Relaxed structures from a DFT study of a Ga vacancy near the interface of SiO2 on the polar faces of GaN

They can include metastable forms and reference structures, such as a clean host or a free molecule. Learned potentials proposed many of the starting structures, and made any amorphous part.

A periodic cell (Ga157H12N150O146Si66, charge -1, net moment 2 μB), relaxed in HSE06:
531
Lattice="11.0371 11.4701 0 -11.9201 11.4701 0 0.483 -0.349 25.1699" pbc="T T T"
N 2.298 8.867 0.428
N -3.023 7.223 0.51
N -9.177 8.865 0.455
N -3.461 18.694 0.512
N -6.886 11.127 0.623
N 4.589 11.133 0.597
N -2.102 4.202 0.7
N 3.221 5.749 0.711
N 0.113 6.497 0.714
N -6.07 8.026 0.702
N 5.41 8.029 0.684
N -2.541 15.67 0.707
N -5.674 16.365 0.747
N 5.801 16.369 0.746
N 2.777 17.22 0.726
N -0.327 17.967 0.73
N 1.006 3.486 0.85
N -0.774 9.581 0.824
N 7.718 10.372 0.847
N 1.443 11.948 0.844
N -1.21 21.052 0.833
N -1.168 1.209 0.91
N -3.762 10.363 0.851
N -10.03 11.947 0.862
N -1.613 12.676 0.912
N -4.726 13.409 0.908
N 6.751 13.418 0.891
N 0.562 14.957 0.858
N -7.813 14.205 0.97
N 3.661 14.211 0.962
Ga -7.408 9.362 1.235
Ga 4.068 9.367 1.209
Ga -3.471 5.451 1.265
Ga 1.876 7.08 1.257
Ga -1.227 7.754 1.255
Ga -4.283 8.56 1.335
Ga 7.195 8.565 1.322
Ga -10.452 10.106 1.333
Ga 1.024 10.106 1.313
Ga 3.272 12.371 1.349
Ga -3.909 16.921 1.265
Ga 1.434 18.548 1.279
Ga -1.667 19.225 1.262
Ga -2.508 2.451 1.435
Ga 2.76 4.011 1.433
Ga -0.36 4.758 1.362
Ga 4.995 6.219 1.366
Ga -5.162 11.597 1.399
Ga 6.311 11.606 1.376
Ga -8.201 12.369 1.368
Ga -2.948 13.92 1.446
Ga 2.316 15.482 1.444
Ga -0.803 16.227 1.375
Ga 4.551 17.687 1.381
Ga 0.561 1.723 1.504
Ga -2.028 10.905 1.496
Ga 9.453 10.908 1.492
Ga 0.117 13.19 1.502
Ga -6.045 14.671 1.528
Ga 5.43 14.674 1.523
N 1.889 7.063 3.231
N -1.237 7.793 3.239
N -7.395 9.334 3.232
N 4.082 9.337 3.2
N -1.673 19.265 3.248
N -0.339 4.742 3.316
N -3.429 5.515 3.252
N -6.503 6.274 3.319
N 4.98 6.272 3.303
N -4.298 8.553 3.284
N 7.185 8.553 3.271
N -10.462 10.087 3.292
N 1.012 10.088 3.268
N 6.302 11.615 3.327
N -8.245 12.379 3.342
N 3.227 12.38 3.319
N -0.782 16.213 3.329
N -3.864 16.982 3.251
N 1.448 18.535 3.258
N 0.578 1.698 3.42
N -2.535 2.459 3.383
N 2.76 3.992 3.363
N -2.07 10.862 3.416
N 9.416 10.866 3.412
N -5.174 11.607 3.354
N 0.133 13.166 3.418
N -2.976 13.927 3.395
N -6.058 14.677 3.438
N 5.417 14.682 3.432
N 2.316 15.468 3.373
Ga 3.203 5.789 3.931
Ga 0.113 6.542 3.899
Ga -2.979 7.278 3.938
Ga -6.072 8.065 3.932
Ga 5.4 8.072 3.904
Ga -9.137 8.83 3.943
Ga 2.34 8.832 3.921
Ga -0.742 9.557 3.944
Ga 7.626 10.342 3.948
Ga 4.536 11.098 3.949
Ga -0.33 18.012 3.915
Ga -3.418 18.747 3.931
Ga -1.198 1.193 4.019
Ga 0.994 3.495 3.997
Ga -2.112 4.261 3.96
Ga -5.172 5.015 3.981
Ga -3.849 10.331 3.978
Ga -6.94 11.096 3.971
Ga -10.014 11.868 3.969
Ga 1.464 11.861 3.96
Ga -1.639 12.655 4.026
Ga -4.736 13.388 4.018
Ga 6.74 13.39 4.003
Ga -7.841 14.172 4.009
Ga 3.634 14.165 4
Ga 0.55 14.961 4.003
Ga -2.552 15.728 3.972
Ga -5.608 16.483 3.97
Ga 2.764 17.259 3.959
Ga -1.187 21.029 3.954
N 0.993 3.482 5.925
N -2.117 4.266 5.907
N -5.186 5.022 5.925
N 3.215 5.777 5.867
N 0.117 6.537 5.866
N -2.984 7.293 5.897
N -6.064 8.065 5.902
N 5.41 8.069 5.87
N -9.137 8.838 5.903
N 2.338 8.835 5.862
N -0.743 9.569 5.89
N -3.853 10.336 5.929
N 7.624 10.349 5.892
N -6.941 11.105 5.933
N 4.542 11.111 5.891
N -10.029 11.873 5.918
N 1.448 11.862 5.905
N 6.725 13.408 5.933
N 3.628 14.181 5.942
N 0.545 14.948 5.931
N -2.555 15.731 5.922
N -5.615 16.486 5.91
N 2.771 17.255 5.903
N -0.328 18.011 5.887
N -3.418 18.758 5.89
N -1.185 21.042 5.909
N -1.2 1.187 5.961
N -1.644 12.644 5.966
N -4.754 13.402 5.951
N -7.845 14.185 5.958
Ga -0.339 4.751 6.526
Ga 4.975 6.298 6.513
Ga 1.901 7.056 6.493
Ga -1.215 7.805 6.533
Ga 7.162 8.568 6.502
Ga -2.07 10.829 6.546
Ga 9.393 10.845 6.528
Ga 3.207 12.371 6.549
Ga -2.985 13.934 6.542
Ga 8.485 13.944 6.53
Ga -0.778 16.219 6.542
Ga 1.445 18.521 6.527
Ga 0.587 1.693 6.561
Ga 2.745 4.019 6.56
Ga -3.437 5.526 6.59
Ga -4.299 8.56 6.574
Ga -7.375 9.325 6.581
Ga 4.096 9.335 6.605
Ga -10.467 10.102 6.565
Ga 1.014 10.086 6.566
Ga -5.17 11.614 6.575
Ga 6.298 11.617 6.552
Ga -8.273 12.386 6.561
Ga 0.148 13.148 6.558
Ga -6.064 14.71 6.567
Ga 5.406 14.703 6.551
Ga 2.303 15.477 6.554
Ga -3.877 16.995 6.594
Ga 4.53 17.756 6.578
Ga -1.663 19.274 6.553
N 4.928 6.038 8.432
N 1.915 7.05 8.414
N 7.407 8.644 8.421
N 0.601 1.686 8.516
N 2.708 4.021 8.499
N -0.349 4.73 8.465
N -1.232 7.805 8.483
N -4.295 8.566 8.538
N 4.044 9.402 8.481
N -10.459 10.119 8.534
N 0.981 10.099 8.527
N -2.062 10.816 8.492
N 9.415 10.853 8.472
N -5.163 11.618 8.529
N 6.313 11.64 8.499
N -8.278 12.393 8.511
N 3.19 12.412 8.488
N 0.154 13.14 8.505
N -3.001 13.93 8.465
N 8.466 13.95 8.454
N -6.07 14.711 8.516
N 5.394 14.721 8.494
N 2.271 15.502 8.488
N -0.781 16.204 8.485
N 4.529 17.756 8.54
N 1.454 18.527 8.463
N -1.667 19.287 8.524
N -3.463 5.526 8.551
N -7.365 9.327 8.555
N -3.89 16.986 8.562
Ga 0.153 6.538 8.993
Ga -1.654 12.644 9.013
Ga 9.815 12.68 9.003
Ga -2.117 4.242 9.121
Ga 2.362 8.818 9.098
Ga -6.939 11.146 9.128
Ga 4.527 11.113 9.085
Ga -4.752 13.424 9.143
Ga 6.706 13.436 9.124
Ga -7.87 14.224 9.072
Ga 3.6 14.212 9.053
Ga -2.542 15.691 9.14
Ga -0.301 17.99 9.061
Ga 1.876 20.282 9.147
Ga -1.182 21.08 9.15
Ga 0.965 3.48 9.182
Ga 3.176 5.8 9.207
Ga -2.976 7.294 9.198
Ga -6.029 8.034 9.21
Ga -0.737 9.55 9.2
Ga -3.812 10.347 9.172
Ga 7.645 10.404 9.179
Ga -10.014 11.892 9.222
Ga 1.468 11.857 9.193
Ga 0.537 14.925 9.168
Ga 5.81 16.467 9.243
Ga 2.756 17.253 9.188
Ga -3.443 18.739 9.224
Ga -5.626 16.46 9.304
N 0.224 6.527 10.857
N -1.683 12.647 10.891
N 9.783 12.691 10.878
N 3.546 14.227 10.935
N 2.389 8.795 11.037
N -7.92 14.251 10.957
N -0.294 18.002 10.968
N -2.13 4.23 11.054
N 3.248 5.774 11.117
N -3.738 10.369 11.118
N 7.732 10.381 11.106
N 4.542 11.137 11.063
N -6.95 11.159 11.11
N -4.785 13.425 11.091
N 6.679 13.438 11.072
N -2.554 15.666 11.059
N 2.749 17.246 11.11
N 1.912 20.284 11.091
N 0.895 3.448 11.197
N -2.976 7.278 11.177
N -6.012 8.055 11.229
N -0.679 9.483 11.233
N 0.476 14.875 11.151
N -3.413 18.766 11.195
N -1.121 21.062 11.179
Ga 4.205 9.26 11.325
N -9.987 11.906 11.282
N 1.493 11.859 11.254
N -5.667 16.433 11.293
N 5.76 16.436 11.257
Ga -7.365 9.348 11.466
Ga -1.61 19.243 11.454
Ga -0.379 4.86 11.592
N 5.511 8.04 11.559
Ga 0.428 1.6 11.68
Ga -1.126 7.605 11.655
Ga -1.926 10.899 11.677
Ga 9.503 10.956 11.664
Ga -5.12 11.631 11.702
Ga 6.33 11.627 11.681
Ga -8.165 12.542 11.731
Ga 3.314 12.488 11.679
Ga 0.015 13.032 11.653
Ga -2.985 13.881 11.678
Ga 8.467 13.913 11.654
Ga -6.183 14.605 11.738
Ga 5.267 14.587 11.723
Ga -0.802 16.24 11.669
Ga 2.719 4.024 11.797
Ga -3.469 5.459 11.771
Ga 1.914 7.028 11.764
Ga 2.265 15.452 11.775
Ga -3.855 16.924 11.8
Ga 1.424 18.482 11.823
Ga -4.218 8.623 11.882
Ga 1.137 10.01 11.89
Ga -10.377 10.072 11.915
Ga 4.94 6.305 12.032
Ga 7.233 8.642 11.956
Ga 4.445 17.737 11.963
O -0.858 6.058 13.048
O -0.961 11.757 13.177
O 10.494 11.808 13.165
O -7.016 13.538 13.21
O 4.425 13.528 13.197
H 2.673 3.921 13.326
H 1.67 6.94 13.275
H 2.265 15.395 13.303
H 1.246 18.474 13.334
O -5.281 11.315 13.443
O 6.266 11.378 13.438
O -2.916 13.465 13.445
O 8.556 13.544 13.424
O -0.876 16.853 13.367
O -3.536 16.768 13.549
O -3.282 5.277 13.559
O 1.488 9.725 13.644
O -4.111 8.939 13.676
O 7.607 9.071 13.7
O -10.004 9.77 13.659
O 4.308 17.833 13.791
O 4.778 6.178 13.869
Si -1.869 5.586 14.241
Si 9.404 12.46 14.25
Si -2.069 12.364 14.257
Si -2.142 16.832 14.339
Si -4.417 10.359 14.398
Si 7.128 10.441 14.41
O -2.988 11.105 14.735
O 8.498 11.253 14.83
Si -6.925 13.895 14.817
Si 4.471 13.889 14.8
O 3.217 8.051 14.906
Si 2.402 9.447 14.925
Si -9.104 9.475 14.948
O -5.75 15.024 14.918
O 5.569 15.102 14.893
O -1.29 4.294 14.992
O -7.928 10.602 14.965
O 3.535 10.616 14.974
O 2.69 19.519 14.951
Si 3.445 18.103 15.129
Si 3.947 6.632 15.164
O -1.896 6.837 15.266
O -8.362 14.437 15.315
O 3.009 14.364 15.309
O -2.016 15.575 15.332
O 2.321 16.926 15.316
O -2.149 18.175 15.283
O -0.828 1.718 15.44
O 2.777 5.517 15.439
O -1.301 13.04 15.507
O 1.014 3.509 15.741
O -5.375 10.243 15.715
O 6.117 10.267 15.684
O -6.53 12.645 15.748
O 4.938 12.665 15.734
O 0.47 14.949 15.769
Si -0.555 3.229 15.95
Si 1.996 15.466 15.931
Si 2.524 4.021 15.973
O -4.141 5.825 16.031
Si -6.75 11.059 15.983
Si 4.735 11.068 15.963
Si -1.063 14.539 16.088
O -4.441 17.205 16.055
Si -5.07 15.701 16.227
Si 6.318 15.762 16.168
O 1.521 9.489 16.275
O 1.081 21.04 16.302
Si -2.99 6.922 16.438
Si -3.274 18.302 16.428
O -6.73 6.715 16.546
O 4.825 6.769 16.568
O 8.278 8.408 16.649
O -3.318 8.496 16.687
O 7.467 14.754 16.68
O -0.989 9.815 16.865
O -4.043 14.642 16.878
O -1.413 21.327 16.879
O -6.273 15.886 17.301
O 5.195 15.87 17.334
O -1.132 3.332 17.477
Si 0.494 9.538 17.489
Si -2.463 9.612 17.51
Si 9.033 9.575 17.492
O -7.251 10.78 17.495
O 4.253 10.78 17.481
O 2.203 15.563 17.509
Si 0.059 21.051 17.519
O 2.699 4.023 17.558
O -3.348 10.949 17.741
O 8.082 10.871 17.685
O -1.552 14.569 17.652
Si 5.314 5.902 17.864
O -2.383 6.419 17.851
Si 4.82 17.36 17.867
O -2.73 17.849 17.888
Si -2.666 3.166 18.027
Si -3.099 14.565 18.195
O 0.531 8.129 18.312
O 0.108 19.63 18.317
O -10.555 10.785 18.535
O 0.911 10.754 18.497
O -4.883 6.393 18.697
O 6.655 6.375 18.691
O 8.124 13.231 18.766
Si 2.794 4.824 18.934
O 4.111 5.774 18.936
Si 2.3 16.303 18.918
O 3.623 17.245 18.941
O -2.105 9.131 19.019
O 9.391 9.151 19.021
Si -7.058 11.249 19.031
Si 4.437 11.26 19.011
Si 7.564 11.73 18.97
O -3.399 13.221 19.02
O -3.135 4.312 19.086
Si -3.349 5.922 19.055
Si -3.924 11.704 19.075
Si -3.735 17.391 19.077
O 1.497 5.761 19.173
O -5.511 11.641 19.192
O 5.979 11.702 19.156
O -3.51 15.788 19.187
O 1.013 17.244 19.192
O -7.916 12.602 19.292
O 3.556 12.6 19.269
Si 1.01 7.245 19.585
Si 0.556 18.741 19.597
O 2.43 15.085 19.949
O 2.913 3.633 19.999
O -7.488 10.014 20.012
O 4.011 10.022 19.997
Si 0.745 11.284 20.025
Si -10.724 11.306 20.064
O 2.283 7.989 20.243
O 1.667 1.364 20.307
O 8.156 11.051 20.324
O 1.21 12.815 20.266
Si -8.779 13.542 20.3
Si 2.679 13.531 20.271
O 1.836 19.46 20.266
O -2.86 6.57 20.445
Si -2.032 10.036 20.364
Si 9.44 10.082 20.351
O -3.35 10.957 20.4
O -0.797 11.071 20.437
O 10.69 11.096 20.464
O -3.302 18.088 20.461
O -0.224 7.045 20.642
O -0.677 18.584 20.656
Si 2.861 9.336 20.925
Si -8.627 9.335 20.953
O 1.648 10.397 21.02
O -9.833 10.404 21.058
Si -1.683 7.299 21.288
Si -2.137 18.828 21.299
O -1.925 8.889 21.476
O -2.415 20.415 21.481
O 3.511 13.642 21.648
O -7.945 13.641 21.675
O 4.906 11.513 22.343
O -6.559 11.506 22.36
O -8.238 8.919 22.48
O 3.237 8.921 22.457
O -1.828 6.726 22.822
Si -7.077 12.943 22.819
Si 4.384 12.951 22.797
O -2.256 18.232 22.828
O -5.743 8.963 23.428
O 5.731 8.965 23.407
O 4.931 4.489 23.501
O -0.414 4.597 23.546
O 1.123 7.656 23.515
O 4.483 15.968 23.507
O 0.686 19.126 23.537
O -1.684 2.24 23.618
O -3.117 4.408 23.637
O 2.337 5.057 23.558
O -5.874 13.72 23.582
O -2.133 13.715 23.622
O 5.591 13.726 23.556
O -3.552 15.894 23.644
O -0.857 16.075 23.554
O 1.892 16.526 23.572
O 1.13 1.187 23.75
O -4.501 6.574 23.666
O 6.981 6.574 23.657
O 0.675 12.663 23.741
O 4.284 6.919 23.803
O -3.144 8.645 23.82
O 8.32 8.646 23.833
Si 2.29 8.709 23.775
Ga -5.873 10.699 23.804
O -1.572 10.664 23.837
Ga 5.604 10.704 23.78
O 9.911 10.662 23.841
O -4.132 11.228 23.829
O 7.348 11.228 23.812
O 3.836 18.395 23.823
Si 1.856 20.174 23.8
Ga 0.77 5.904 23.926
Si -2.947 7.061 23.94
O -9.815 10.207 23.889
O 1.658 10.213 23.863
O 3.251 12.521 23.943
Ga 0.327 17.375 23.941
Si -3.387 18.532 23.942
Si -1.684 3.777 24.048
O -8.213 12.507 23.962
Ga -5.312 15.483 23.967
Ga 6.16 15.482 23.964
Ga -0.617 0.901 24.108
Si 3.785 5.394 24.087
Si -5.739 7.564 24.105
Si 5.742 7.567 24.087
Ga -1.069 12.374 24.109
Si -2.125 15.251 24.054
Si 3.339 16.867 24.102
Si -3.033 10.173 24.255
Si 8.447 10.177 24.251
Si -9.597 11.754 24.276
Si 1.871 11.76 24.258
H 1.497 3.079 24.999
H -0.35 9.354 24.979
H 7.206 13.037 25.038
H 1.054 14.556 25.006
H -0.777 20.822 24.988
H -4.272 13.023 25.055
H -7.249 13.868 25.127
H 4.218 13.882 25.118
